Relaxed structures from a DFT study of interstitial O near the interface of amorphous Al2O3 on amorphous SiO2

They can include metastable forms and reference structures, such as a clean host or a free molecule. Learned potentials proposed many of the starting structures, and made any amorphous part.

A periodic cell (Al52O149Si35), relaxed in r2SCAN:
236
Lattice="11 0 0 0 11 0 0 0 24.3453" pbc="T T T"
Al 2.387 8.432 0.038
Al 5.356 1.011 0.129
Al 2.497 2.917 0.134
O 2.877 6.356 0.195
Si 7.124 7.426 0.238
O 1.041 1.962 0.362
Si 8.897 5.165 0.409
O 4.192 8.723 0.353
O 4.074 2.169 0.5
Al 5.993 4.823 0.579
O 2.381 10.313 0.594
Al 0.871 0.225 0.758
Al 10.514 2.817 0.846
O 7.647 4.356 1.131
O 9.442 1.54 1.18
O 6.067 6.551 1.171
Al 9.846 7.774 1.224
O 8.087 8.324 1.236
O 9.534 6.053 1.647
Al 3.833 10.024 1.612
O 5.137 0.204 1.736
O 1.866 8.016 1.69
O 2.635 3.707 1.761
Al 2.381 6.333 1.926
O 5.433 4.113 2.071
Al 4.168 2.953 2.177
O 10.913 3.547 2.405
O 0.61 10.873 2.506
Al 8.505 1.274 2.57
O 10.512 8.537 2.596
Al 7.408 9.101 2.824
O 7.492 10.844 2.782
O 1.184 5.546 2.932
Al 5.434 6.785 2.91
O 5.796 8.475 2.943
Al 1.25 9.201 2.873
Al 7.13 4.116 2.994
Al 10.316 5.157 2.985
O 7.082 2.28 3.097
Al 1.517 3.692 3.185
O 3.688 6.444 3.173
O 3.06 9.887 3.179
Al 5.923 0.871 3.262
O 4.412 1.999 3.633
O 8.758 4.391 3.684
Al 0.315 0.884 3.925
O 1.654 2.003 3.886
O 6.365 5.617 3.92
O 9.592 1.359 3.974
O 8.38 8.383 4.079
O 10.171 6.267 4.329
Al 10.191 7.997 4.327
O 2.76 4.077 4.428
O 0.968 8.561 4.509
Al 3.855 10.293 4.687
O 5.541 10.838 4.679
Al 3.036 5.762 4.766
Al 3.146 2.345 4.99
Al 9.13 5.184 5.343
Al 9.404 2.357 5.427
O 10.879 3.279 5.449
O 0.236 10.904 5.46
O 2.982 0.538 5.605
O 3.549 8.797 5.598
O 4.404 5.714 5.819
Al 6.223 5.933 5.753
Al 7.883 8.213 5.792
O 8.005 6.386 6.009
Al 1.862 8.332 5.961
O 8.372 3.642 6.058
O 1.986 6.588 6.096
O 6.102 7.724 6.138
O 7.966 10.036 6.106
Al 6.494 0.028 6.229
O 9.833 8.345 6.179
Al 9.687 10.42 6.448
Al 1.582 0.157 6.594
O 6.549 1.667 6.616
O 3.516 2.965 6.688
O 10.298 5.466 6.723
O 9.475 1.226 6.763
Al 4.717 8.502 6.866
O 6.1 4.591 7.014
Al 10.959 3.908 7.059
Al 7.115 3.166 7.166
O 5.579 9.977 7.242
Al 4.339 4.547 7.267
O 1.682 9.511 7.344
Al 9.803 6.896 7.606
O 1.251 1.454 7.716
O 1.534 4.229 7.695
Al 1.836 5.941 7.798
O 10.114 10.463 8.193
Al 2.508 2.807 8.259
O 3.529 5.875 8.324
Al 10.488 1.305 8.352
O 10.113 3.106 8.427
O 0.467 6.957 8.436
O 8.752 8.1 8.517
O 3.987 8.71 8.503
O 8.7 5.675 8.738
O 7.353 3.286 8.964
O 4.249 3.63 8.975
Al 2.429 9.373 9.003
Al 5.682 9.564 8.983
Al 8.913 9.698 9.22
O 7.291 10.356 9.289
Al 8.963 4.048 9.41
Al 7.734 6.971 9.402
O 6.218 7.888 9.639
O 5.013 0.061 9.691
Al 5.832 3.629 9.846
O 1.921 2.719 9.949
O 2.397 10.844 9.962
Al 3.715 5.32 10.117
O 10.804 1.016 10.188
O 1.755 5.438 10.194
Al 0.708 6.869 10.205
O 1.918 8.193 10.292
O 5.635 5.284 10.391
Al 6.621 0.604 10.472
Al 1.554 1.231 10.816
O 9.464 9.861 10.849
O 8.245 1.205 10.86
O 9.742 4.318 10.956
O 5.781 2.306 11.054
O 4.006 6.851 11.123
O 10.386 7.368 11.148
Al 3.995 10.816 11.099
Si 9.6 0.416 11.202
O 7.848 6.753 11.151
Al 5.853 6.947 11.232
Al 1.525 3.953 11.303
Si 2.936 7.968 11.62
O 3.351 4.139 11.667
O 7.561 3.756 11.901
O 3.68 9.314 11.881
O 5.795 10.86 11.918
O 3.05 0.972 12.055
Si 9.111 7.243 12.08
O 0.904 2.369 12.188
Si 8.999 4.336 12.43
Si 6.395 2.869 12.508
O 10.108 0.655 12.717
O 0.991 4.932 12.672
O 2.014 7.378 12.787
O 6.026 7.744 12.787
O 9.612 5.93 13.032
O 8.585 8.307 13.151
Si 10.723 2.05 13.296
O 5.367 3.851 13.282
Si 3.758 4.032 13.257
O 9.665 3.232 13.38
Si 6.061 0.203 13.477
O 6.837 1.642 13.464
O 8.276 5.427 13.556
Si 1.73 5.982 13.604
Si 3.216 1.115 13.687
Si 7.075 8.396 13.811
O 3.143 2.705 13.982
O 3.19 5.338 14.033
O 6.854 9.993 14.138
O 4.622 0.478 14.156
O 2.089 0.247 14.435
O 0.117 1.796 14.836
O 0.819 6.4 14.849
O 7.057 7.715 15.272
Si 1.019 0.684 15.573
O 0.186 10.433 16.12
Si 0.055 6.539 16.244
O 10.392 8.01 16.414
O 9.875 5.444 16.456
O 1.812 1.346 16.792
Si 6.896 7.826 16.868
Si 10.697 9.369 17.234
O 5.442 7.241 17.273
O 7.095 9.407 17.323
O 1.164 6.332 17.39
O 8.19 1.177 17.61
O 7.86 6.731 17.566
O 1.702 3.765 17.683
Si 8.897 5.515 17.756
O 8.247 4.008 17.942
O 3.241 8.299 17.903
Si 1.864 2.231 18.119
O 9.45 9.951 18.06
Si 7.976 10.58 18.086
Si 1.883 5.239 18.313
O 3.448 5.668 18.325
Si 4.248 7.091 18.314
O 0.759 9.045 18.389
Si 8.047 2.52 18.585
O 3.299 2.015 18.843
O 9.79 6.04 19.01
Si 2.241 8.996 18.956
O 0.749 1.696 19.194
O 6.553 2.3 19.212
O 2.697 10.502 19.212
O 7.298 10.776 19.559
O 1.144 5.192 19.765
Si 3.349 0.788 19.903
O 9.074 2.431 19.863
O 4.735 7.281 19.866
Si 6.358 0.975 20.148
O 4.854 0.44 20.233
Si 10.696 5.715 20.311
O 2.335 8.118 20.319
Si 0.804 1.381 20.802
O 9.733 4.698 21.113
Si 3.658 7.537 21.06
O 2.388 1.187 21.172
Si 9.61 3.123 21.243
O 10.944 0.113 21.292
O 0.015 6.826 21.403
O 0.117 2.616 21.578
O 6.657 1.378 21.654
O 3.362 6.212 21.92
O 4.281 8.655 22.048
O 9.919 8.962 22.13
O 8.623 2.8 22.477
Si 10.094 10.502 22.547
Si 0.025 7.874 22.614
O 8.648 0.186 22.751
Si 7.728 1.503 22.839
O 1.531 8.382 22.911
O 2.486 4.079 23.244
Si 3.424 5.377 23.299
Si 5.051 9.165 23.34
O 5.139 10.736 23.36
O 6.459 8.367 23.493
O 4.956 4.921 23.595
O 8.008 6.245 23.872
O 10.831 10.512 23.969
O 10.515 7.364 24.063
O 6.885 1.742 24.193
O 10.017 4.192 24.228

A periodic cell (Al52O149Si35), relaxed in r2SCAN:
236
Lattice="11 0 0 0 11 0 0 0 24.3453" pbc="T T T"
Al 2.387 8.433 0.038
Al 5.357 1.011 0.129
Al 2.497 2.917 0.134
O 2.878 6.356 0.195
Si 7.124 7.426 0.238
O 1.041 1.962 0.361
Si 8.897 5.166 0.409
O 4.192 8.724 0.352
O 4.074 2.169 0.499
Al 5.993 4.823 0.579
O 2.38 10.313 0.594
Al 0.87 0.226 0.757
Al 10.514 2.817 0.846
O 7.647 4.357 1.131
O 9.443 1.54 1.18
O 6.067 6.551 1.171
Al 9.846 7.774 1.224
O 8.087 8.324 1.235
O 9.534 6.053 1.647
Al 3.832 10.025 1.612
O 5.137 0.204 1.735
O 1.867 8.017 1.69
O 2.635 3.706 1.76
Al 2.382 6.334 1.925
O 5.433 4.114 2.071
Al 4.168 2.953 2.176
O 10.913 3.547 2.405
O 0.61 10.873 2.506
Al 8.505 1.274 2.569
O 10.512 8.537 2.596
Al 7.408 9.101 2.824
O 7.492 10.844 2.782
O 1.185 5.546 2.931
Al 5.434 6.785 2.91
O 5.796 8.475 2.943
Al 1.25 9.202 2.873
Al 7.131 4.116 2.993
Al 10.316 5.157 2.984
O 7.082 2.28 3.096
Al 1.518 3.693 3.185
O 3.688 6.444 3.173
O 3.06 9.888 3.179
Al 5.923 0.871 3.262
O 4.412 1.999 3.633
O 8.758 4.392 3.683
Al 0.315 0.885 3.925
O 1.654 2.004 3.886
O 6.365 5.617 3.92
O 9.592 1.359 3.974
O 8.38 8.383 4.079
O 10.172 6.267 4.329
Al 10.191 7.997 4.327
O 2.76 4.078 4.428
O 0.968 8.561 4.509
Al 3.856 10.294 4.687
O 5.542 10.838 4.678
Al 3.036 5.762 4.766
Al 3.147 2.345 4.99
Al 9.13 5.184 5.343
Al 9.405 2.357 5.428
O 10.879 3.279 5.449
O 0.236 10.904 5.46
O 2.982 0.538 5.605
O 3.549 8.797 5.598
O 4.405 5.714 5.819
Al 6.223 5.933 5.753
Al 7.883 8.213 5.791
O 8.006 6.386 6.009
Al 1.863 8.332 5.961
O 8.372 3.642 6.058
O 1.987 6.588 6.096
O 6.103 7.724 6.138
O 7.967 10.036 6.106
Al 6.494 0.028 6.229
O 9.833 8.345 6.179
Al 9.687 10.419 6.448
Al 1.583 0.157 6.594
O 6.549 1.667 6.616
O 3.516 2.965 6.688
O 10.299 5.466 6.723
O 9.475 1.226 6.764
Al 4.717 8.502 6.866
O 6.1 4.592 7.014
Al 10.959 3.908 7.059
Al 7.115 3.166 7.166
O 5.58 9.977 7.242
Al 4.339 4.547 7.267
O 1.683 9.511 7.344
Al 9.804 6.896 7.606
O 1.251 1.454 7.716
O 1.534 4.229 7.695
Al 1.836 5.941 7.798
O 10.114 10.463 8.193
Al 2.508 2.807 8.259
O 3.529 5.875 8.324
Al 10.488 1.305 8.352
O 10.113 3.106 8.428
O 0.468 6.957 8.436
O 8.752 8.1 8.518
O 3.987 8.71 8.502
O 8.7 5.675 8.739
O 7.353 3.286 8.964
O 4.249 3.63 8.975
Al 2.429 9.373 9.003
Al 5.682 9.564 8.983
Al 8.913 9.698 9.221
O 7.291 10.356 9.289
Al 8.964 4.048 9.41
Al 7.734 6.971 9.403
O 6.218 7.888 9.639
O 5.013 0.061 9.691
Al 5.832 3.629 9.847
O 1.921 2.719 9.949
O 2.397 10.844 9.962
Al 3.715 5.32 10.118
O 10.804 1.016 10.188
O 1.755 5.438 10.194
Al 0.708 6.869 10.205
O 1.918 8.193 10.292
O 5.635 5.285 10.391
Al 6.621 0.603 10.473
Al 1.554 1.231 10.816
O 9.464 9.861 10.85
O 8.245 1.205 10.86
O 9.742 4.318 10.956
O 5.781 2.306 11.054
O 4.006 6.851 11.123
O 10.387 7.368 11.149
Al 3.995 10.816 11.099
Si 9.601 0.416 11.202
O 7.849 6.753 11.151
Al 5.853 6.948 11.232
Al 1.526 3.953 11.303
Si 2.937 7.968 11.62
O 3.351 4.139 11.667
O 7.561 3.756 11.901
O 3.68 9.314 11.881
O 5.796 10.86 11.918
O 3.051 0.972 12.055
Si 9.111 7.244 12.08
O 0.904 2.369 12.188
Si 8.999 4.336 12.431
Si 6.395 2.869 12.509
O 10.109 0.654 12.717
O 0.991 4.932 12.673
O 2.014 7.378 12.787
O 6.026 7.744 12.788
O 9.613 5.93 13.032
O 8.585 8.307 13.152
Si 10.723 2.05 13.296
O 5.367 3.851 13.283
Si 3.758 4.032 13.257
O 9.666 3.232 13.38
Si 6.061 0.203 13.477
O 6.838 1.642 13.464
O 8.276 5.427 13.556
Si 1.73 5.982 13.604
Si 3.216 1.115 13.686
Si 7.075 8.396 13.812
O 3.143 2.704 13.982
O 3.191 5.338 14.033
O 6.854 9.992 14.139
O 4.622 0.478 14.156
O 2.089 0.246 14.433
O 0.118 1.796 14.837
O 0.82 6.399 14.85
O 7.057 7.715 15.272
Si 1.02 0.684 15.572
O 0.186 10.434 16.12
Si 0.055 6.539 16.244
O 10.394 8.01 16.414
O 9.876 5.444 16.456
O 1.815 1.345 16.79
Si 6.896 7.825 16.868
Si 10.697 9.369 17.234
O 5.443 7.238 17.273
O 7.094 9.406 17.323
O 1.164 6.331 17.391
O 8.19 1.177 17.61
O 7.861 6.731 17.567
O 1.7 3.763 17.683
Si 8.897 5.515 17.756
O 8.248 4.008 17.941
O 3.24 8.294 17.901
Si 1.864 2.229 18.118
O 9.449 9.95 18.059
Si 7.976 10.58 18.086
Si 1.883 5.237 18.313
O 3.448 5.664 18.325
Si 4.248 7.088 18.313
O 0.759 9.047 18.389
Si 8.047 2.52 18.584
O 3.298 2.015 18.844
O 9.79 6.04 19.011
Si 2.243 8.995 18.954
O 0.749 1.691 19.191
O 6.553 2.301 19.211
O 2.703 10.499 19.207
O 7.298 10.777 19.559
O 1.144 5.191 19.765
Si 3.35 0.786 19.902
O 9.075 2.43 19.863
O 4.734 7.28 19.865
Si 6.359 0.976 20.148
O 4.854 0.441 20.235
Si 10.697 5.713 20.312
O 2.336 8.118 20.318
Si 0.803 1.379 20.8
O 9.732 4.697 21.114
Si 3.658 7.537 21.06
O 2.386 1.181 21.17
Si 9.612 3.121 21.242
O 10.94 0.115 21.292
O 0.017 6.824 21.404
O 0.121 2.617 21.573
O 6.659 1.381 21.654
O 3.362 6.212 21.92
O 4.282 8.655 22.047
O 9.92 8.96 22.129
O 8.63 2.794 22.478
Si 10.092 10.5 22.547
Si 0.026 7.873 22.615
O 8.645 0.18 22.753
Si 7.729 1.501 22.839
O 1.532 8.382 22.91
O 2.486 4.08 23.244
Si 3.424 5.377 23.299
Si 5.051 9.165 23.339
O 5.14 10.736 23.359
O 6.459 8.367 23.493
O 4.956 4.921 23.595
O 8.008 6.246 23.872
O 10.83 10.512 23.968
O 10.517 7.364 24.064
O 6.885 1.742 24.193
O 10.017 4.193 24.228

A periodic cell (Al52O149Si35, charge +1, net moment 1 μB), relaxed in r2SCAN:
236
Lattice="11 0 0 0 11 0 0 0 24.3453" pbc="T T T"
Al 2.376 8.38 0.038
Al 2.497 2.901 0.145
Al 5.313 0.959 0.157
O 2.854 6.31 0.179
Si 7.127 7.41 0.223
O 4.188 8.636 0.346
O 1.051 1.932 0.361
Si 8.896 5.142 0.396
O 4.064 2.151 0.524
Al 5.99 4.81 0.569
O 2.407 10.251 0.601
Al 0.915 0.191 0.755
Al 10.52 2.795 0.831
O 7.644 4.338 1.118
O 9.437 1.527 1.154
O 6.071 6.537 1.154
Al 9.844 7.753 1.229
O 8.088 8.307 1.224
O 9.54 6.026 1.634
Al 3.862 9.933 1.629
O 1.861 7.966 1.689
O 5.123 0.157 1.754
O 2.629 3.72 1.761
Al 2.381 6.28 1.921
O 5.431 4.115 2.069
Al 4.162 2.96 2.186
O 10.916 3.534 2.384
O 0.636 10.848 2.496
Al 8.511 1.266 2.553
O 10.517 8.527 2.591
Al 7.402 9.096 2.81
O 7.498 10.837 2.768
Al 5.434 6.775 2.892
O 5.781 8.474 2.904
Al 1.268 9.17 2.869
Al 7.127 4.11 2.984
Al 10.322 5.14 2.977
O 1.179 5.527 2.955
O 7.092 2.275 3.091
Al 1.51 3.676 3.203
O 3.691 6.422 3.161
O 3.069 9.837 3.189
Al 5.931 0.863 3.251
O 4.428 1.996 3.628
O 8.76 4.39 3.677
Al 0.334 0.863 3.903
O 9.615 1.361 3.949
O 1.667 1.989 3.884
O 6.382 5.625 3.908
O 8.377 8.383 4.068
O 10.156 6.273 4.306
Al 10.195 8.006 4.321
O 2.773 4.065 4.426
O 0.979 8.544 4.51
Al 3.878 10.282 4.681
O 5.563 10.831 4.67
Al 3.047 5.753 4.764
Al 3.176 2.34 4.987
Al 9.135 5.198 5.341
Al 9.435 2.378 5.393
O 10.898 3.337 5.382
O 0.264 10.9 5.442
O 3.015 0.54 5.591
O 3.581 8.806 5.623
Al 6.236 5.95 5.745
O 4.428 5.699 5.798
Al 7.895 8.227 5.787
O 8.014 6.399 6.003
Al 1.89 8.337 5.958
O 8.409 3.656 6.053
O 2.014 6.594 6.098
O 6.116 7.741 6.141
O 8.001 10.055 6.086
Al 6.53 0.048 6.204
O 9.849 8.351 6.167
Al 9.716 10.44 6.434
Al 1.61 0.169 6.571
O 6.586 1.688 6.584
O 9.526 1.249 6.73
O 3.554 2.966 6.685
O 10.322 5.494 6.703
Al 4.757 8.542 6.896
Al 0.013 3.941 7.003
O 6.131 4.607 7.017
Al 7.146 3.18 7.148
O 5.643 10.01 7.247
Al 4.368 4.555 7.252
O 1.708 9.534 7.334
Al 9.853 6.934 7.593
O 1.294 1.475 7.691
O 1.577 4.254 7.67
Al 1.875 5.966 7.812
Al 2.539 2.824 8.245
O 10.157 10.497 8.179
Al 10.539 1.329 8.325
O 3.575 5.897 8.31
O 10.169 3.126 8.361
O 0.499 6.984 8.431
O 8.809 8.137 8.513
O 4.032 8.796 8.527
O 8.762 5.709 8.744
O 7.411 3.308 8.95
O 4.287 3.648 8.975
Al 2.466 9.45 8.983
Al 5.749 9.647 8.99
Al 8.976 9.727 9.229
Al 9.035 4.063 9.34
O 7.367 10.417 9.317
Al 7.781 7.014 9.384
O 6.265 7.944 9.595
O 5.109 0.186 9.68
Al 5.879 3.674 9.816
O 1.954 2.777 9.94
O 2.473 10.927 9.939
Al 3.763 5.347 10.096
O 10.873 1.06 10.175
O 1.789 5.495 10.187
Al 0.724 6.927 10.207
O 1.933 8.265 10.25
O 5.679 5.313 10.376
Al 6.719 0.688 10.487
Al 1.612 1.286 10.808
O 9.552 9.899 10.845
O 8.341 1.272 10.909
O 9.868 4.186 10.886
O 4.061 6.898 11.049
O 5.963 2.439 11.095
O 7.832 6.785 11.123
Al 4.071 10.904 11.066
Si 9.69 0.449 11.201
Al 5.904 6.996 11.188
O 10.38 7.301 11.178
Al 1.548 4.012 11.29
Si 3.014 8.037 11.518
O 3.372 4.184 11.673
O 3.788 9.365 11.776
O 5.86 10.963 11.918
O 3.113 1.012 12.065
Si 9.104 7.12 12.125
O 0.978 2.415 12.202
O 7.658 4.011 12.205
Si 9.235 4.323 12.372
Si 6.505 2.985 12.579
O 10.219 0.662 12.718
O 0.996 5.013 12.677
O 2.104 7.446 12.686
O 6.049 7.784 12.763
O 9.322 5.792 13.026
O 8.621 8.267 13.159
Si 10.822 2.046 13.318
O 5.386 3.888 13.321
Si 3.785 4.061 13.259
O 9.781 3.248 13.421
Si 6.141 0.281 13.477
O 6.927 1.716 13.497
Si 1.817 6.082 13.52
Si 3.284 1.152 13.696
Si 7.108 8.438 13.773
O 3.164 2.741 13.999
O 3.22 5.386 14.016
O 6.922 10.038 14.111
O 4.703 0.547 14.169
O 2.181 0.253 14.459
O 1.005 6.711 14.774
O 0.19 1.772 14.866
O 7.032 7.743 15.248
Si 1.086 0.644 15.585
O 10.042 5.439 15.626
Si 0.137 6.709 16.081
O 0.244 10.369 16.097
O 10.283 8.013 16.42
O 9.264 4.812 16.513
Si 6.778 7.877 16.822
O 1.823 1.259 16.862
O 5.326 7.286 17.215
Si 10.631 9.4 17.229
O 0.929 6.167 17.334
O 6.991 9.434 17.308
O 7.752 6.771 17.556
O 7.987 1.224 17.668
O 1.711 3.697 17.68
O 3.108 8.338 17.893
Si 8.574 5.485 17.983
O 9.362 10.039 17.962
Si 7.861 10.603 18.085
Si 1.863 2.174 18.167
O 3.314 5.719 18.23
O 7.858 4.059 18.262
Si 1.793 5.183 18.277
Si 4.132 7.132 18.268
O 0.628 8.989 18.419
Si 7.822 2.481 18.741
O 3.284 1.95 18.916
O 9.698 6.018 18.986
Si 2.119 8.986 18.998
O 0.712 1.728 19.241
O 2.526 10.493 19.304
O 6.366 2.195 19.391
O 7.222 10.696 19.584
O 1.044 5.163 19.719
O 4.65 7.267 19.81
O 8.961 2.374 19.904
Si 3.273 0.734 19.994
O 4.748 0.271 20.334
Si 6.25 0.821 20.265
Si 10.62 5.68 20.316
O 2.265 8.064 20.322
Si 0.748 1.39 20.846
O 9.627 4.662 21.066
Si 3.611 7.501 21.052
O 2.328 1.211 21.244
O 10.923 0.087 21.286
Si 9.5 3.091 21.278
O 10.948 6.784 21.4
O 0.005 2.593 21.623
O 6.606 1.187 21.758
O 3.343 6.16 21.892
O 4.27 8.604 22.03
O 9.917 8.942 22.129
O 8.479 2.802 22.485
Si 0.011 7.842 22.618
Si 10.111 10.476 22.567
O 8.691 0.192 22.807
Si 7.695 1.446 22.908
O 1.53 8.317 22.895
O 2.486 4.034 23.226
Si 3.414 5.338 23.287
Si 5.027 9.114 23.337
O 5.066 10.686 23.388
O 6.457 8.351 23.475
O 4.951 4.899 23.582
O 8.011 6.227 23.857
O 10.88 10.467 23.966
O 10.506 7.339 24.063
O 10.006 4.161 24.199
O 6.859 1.672 24.261

A periodic cell (Al52O149Si35, charge +1, net moment 1 μB), relaxed in r2SCAN:
236
Lattice="11 0 0 0 11 0 0 0 24.3453" pbc="T T T"
O 7.101 1.627 0.007
Al 5.459 1.063 0.11
Al 2.507 2.863 0.057
O 0.957 2.035 0.206
Si 7.062 7.502 0.242
O 3.992 8.975 0.235
O 3.027 6.147 0.32
O 4.161 2.22 0.416
Si 8.812 5.253 0.411
Al 5.911 4.898 0.587
O 2.195 10.619 0.627
Al 0.49 0.404 0.825
Al 10.508 2.919 0.769
O 7.572 4.419 1.106
O 9.688 1.427 1.196
O 6.013 6.617 1.17
Al 9.827 7.811 1.192
O 8.071 8.393 1.201
O 1.833 8.164 1.57
Al 3.7 10.248 1.561
O 5.124 0.265 1.703
O 2.579 3.543 1.719
O 9.449 6.118 1.654
Al 2.362 6.485 1.876
Al 4.158 2.95 2.13
O 5.37 4.172 2.076
O 10.862 3.593 2.361
Al 8.524 1.293 2.504
O 10.495 8.556 2.569
O 0.502 10.917 2.563
O 7.494 10.883 2.734
O 1.167 5.593 2.811
Al 7.405 9.142 2.804
Al 1.206 9.275 2.849
Al 10.296 5.211 2.943
Al 5.388 6.851 2.915
O 7.089 2.32 3.003
Al 7.087 4.169 2.973
O 5.804 8.519 2.954
Al 1.498 3.729 3.113
O 3.014 9.976 3.143
Al 5.929 0.911 3.229
O 3.631 6.573 3.183
O 4.403 2.025 3.608
O 8.719 4.451 3.652
O 1.608 2.056 3.892
O 6.32 5.663 3.912
Al 0.263 0.953 3.963
O 9.532 1.407 3.961
O 8.377 8.422 4.058
O 10.176 6.294 4.31
Al 10.178 8.027 4.301
O 2.732 4.134 4.364
O 0.949 8.606 4.476
Al 3.84 10.345 4.649
O 5.536 10.874 4.641
Al 3.013 5.812 4.728
Al 3.114 2.394 4.947
Al 9.101 5.218 5.306
Al 9.331 2.381 5.424
O 10.817 3.284 5.425
O 0.199 10.944 5.468
O 2.964 0.58 5.579
O 3.532 8.852 5.571
Al 6.186 5.975 5.742
O 4.368 5.751 5.802
Al 7.851 8.247 5.759
Al 1.848 8.379 5.923
O 8.316 3.688 6.033
O 7.98 6.424 5.989
O 1.956 6.633 6.053
O 6.073 7.764 6.13
O 7.939 10.06 6.092
Al 6.474 0.065 6.191
O 9.817 8.373 6.158
Al 9.659 10.441 6.439
Al 1.569 0.192 6.569
O 6.517 1.707 6.572
O 3.468 3.012 6.646
O 10.272 5.492 6.69
O 9.417 1.243 6.754
Al 4.691 8.557 6.851
Al 10.925 3.93 7.017
O 6.052 4.638 7.024
Al 7.061 3.206 7.136
Al 4.283 4.582 7.233
O 5.553 10.037 7.223
O 1.649 9.543 7.315
Al 9.788 6.944 7.547
O 1.224 1.478 7.701
O 1.49 4.259 7.665
Al 1.784 5.974 7.733
Al 2.463 2.837 8.23
O 10.09 10.49 8.186
Al 10.459 1.325 8.325
O 3.461 5.886 8.306
O 10.078 3.12 8.373
O 0.437 6.995 8.395
O 8.744 8.136 8.492
O 3.946 8.78 8.49
O 8.685 5.694 8.709
O 7.303 3.307 8.946
O 4.173 3.618 8.95
Al 2.369 9.401 8.977
Al 5.658 9.635 8.951
Al 8.898 9.723 9.221
Al 8.93 4.056 9.332
Al 7.708 7.001 9.324
O 7.273 10.388 9.322
O 6.167 7.9 9.497
O 5.005 0.134 9.694
Al 5.755 3.645 9.796
O 1.855 2.757 9.926
O 2.367 10.877 9.938
Al 3.607 5.321 10.093
O 10.77 1.051 10.179
O 1.675 5.459 10.19
Al 0.632 6.89 10.164
O 5.525 5.283 10.348
O 1.819 8.236 10.28
Al 6.613 0.66 10.491
Al 1.52 1.263 10.787
O 9.456 9.889 10.846
O 8.227 1.246 10.928
O 9.727 4.168 10.889
Al 5.75 6.963 11.043
O 5.851 2.422 11.092
O 7.708 6.743 11.067
O 3.911 6.879 11.055
O 10.264 7.252 11.106
Al 3.943 10.835 11.062
Si 9.59 0.44 11.21
Al 1.43 3.976 11.279
Si 2.851 7.993 11.593
O 3.246 4.157 11.675
O 3.607 9.339 11.854
O 5.757 10.923 11.926
O 3.038 1.008 12.027
Si 9 7.059 12.047
O 0.879 2.38 12.189
O 7.533 4.005 12.233
Si 9.117 4.303 12.383
O 5.903 7.892 12.542
Si 6.369 2.989 12.579
O 0.838 4.958 12.646
O 10.108 0.653 12.732
O 1.945 7.382 12.769
O 9.188 5.787 13.018
O 8.523 8.277 13.034
Si 10.73 2.038 13.319
O 5.247 3.889 13.318
Si 3.639 4.029 13.264
O 9.671 3.227 13.421
Si 6.002 0.29 13.477
O 6.777 1.718 13.51
Si 7 8.545 13.456
Si 1.601 5.994 13.582
Si 3.156 1.105 13.661
O 3.053 2.686 13.992
O 3.038 5.32 14.042
O 6.823 10.027 14.084
O 4.565 0.487 14.173
O 2.02 0.184 14.345
O 0.701 6.419 14.847
O 0.139 1.802 14.861
O 6.668 7.605 14.925
Si 1.01 0.627 15.538
O 7.579 7.939 15.835
O 0.077 10.446 16.104
Si 0.086 6.488 16.319
O 9.799 5.511 16.543
O 10.537 7.979 16.641
O 1.925 1.18 16.734
Si 10.797 9.415 17.317
O 1.215 6.068 17.383
O 5.561 7.091 17.412
Si 7.002 7.759 17.491
O 8.295 1.094 17.79
O 1.651 3.521 17.782
O 3.21 7.952 17.804
O 7.115 9.33 17.851
O 8.371 3.921 18.035
Si 9.029 5.411 17.964
Si 1.898 1.973 18.124
O 7.968 6.651 18.075
O 9.546 9.869 18.235
Si 1.957 5.004 18.332
O 3.545 5.38 18.26
Si 4.254 6.837 18.342
O 1.012 9.326 18.352
Si 8.115 10.567 18.417
Si 8.169 2.466 18.727
O 3.313 1.828 18.899
Si 2.46 8.914 18.858
O 3.375 10.223 19.001
O 0.782 1.266 19.095
O 10.014 5.795 19.168
O 6.662 2.322 19.32
O 1.372 5.058 19.849
Si 3.527 0.554 19.883
O 4.691 7.122 19.883
O 7.473 10.862 19.882
O 9.206 2.362 19.984
O 2.368 8.121 20.268
Si 6.485 1.089 20.37
O 4.988 0.574 20.482
Si 10.934 5.505 20.466
Si 0.854 1.023 20.718
O 2.385 0.589 21.05
Si 3.652 7.541 21.087
O 10.014 4.489 21.322
O 10.768 10.997 21.31
O 0.467 2.426 21.406
Si 9.92 2.903 21.35
O 0.206 6.682 21.486
O 6.85 1.656 21.812
O 4.321 8.752 21.928
O 3.339 6.287 22.017
O 9.898 8.765 22.117
Si 0.084 7.78 22.636
Si 9.995 10.302 22.571
O 9.159 2.363 22.674
O 1.536 8.461 22.843
O 8.496 10.87 22.805
Si 7.913 1.364 22.982
O 2.556 4.029 23.165
Si 3.475 5.338 23.326
Si 4.985 9.28 23.28
O 5.201 10.846 23.279
O 5.042 4.903 23.49
O 6.343 8.431 23.532
O 7.973 6.35 23.86
O 10.762 10.359 23.991
O 10.616 7.314 24.106
O 9.91 4.273 24.209
Al 2.168 8.924 24.339
